Computed values

r2SCAN gives a (001) slab of BiAuTe (roughly 10 angstroms thick, using the ordered phase's crystallographic axes) an ionization potential (IP) of 4.60 eV.

r²SCAN+D3(BJ)-ATM gives In2IrO6(100) in Pnnm (10.0 Å thin film) a surface energy σ of 0.93 J/m².

PBEsol gives Cl_F (site 2 of 5) in HfAg3F7 in Cm (x_Cl = 7.14%) an average nearest-neighbor distance at the doped site of 2.402 Å and a relative change in volume per atom of 6.452 %.

r²SCAN+rVV10 predicts that Pt2S3 in R-3m has a unit cell dimension a of 3.575 Å and a c-axis length of 48.73 Å.